Computed values

[r²SCAN on HSE06 geometries] wurtzite GaN [P63mc], Al on Ga's site next to Li on Ga's site, charge -1, spin 1/2, about C1 symmetry, nucleus: Al with 4 N at 1.83 to 1.92 Å, part of the defect, 3.87 Å from the atom with the most spin (remark: the isotropic part lacks core polarization): ²⁷Al isotropic hyperfine coupling constant = -1.80 MHz, axial part b of the aluminum-27 hyperfine interaction (A∥ = A_iso + 2b) = 0.28 MHz
[DD-PBE0 on HSE06 geometries] alpha-Al2O3 [R-3c], Ca on Al's site next to interstitial Cu, charge -1, spin 1/2, about C3 symmetry, nucleus: Al with 3 O at 1.78 Å and 1 Cu at 2.14 Å, with the most spin (remark: this charge is never the stable one; the isotropic part lacks core polarization): ²⁷Al isotropic hyperfine coupling constant = 1255 MHz, axial part b of the aluminum-27 hyperfine interaction (A∥ = A_iso + 2b) = 38.8 MHz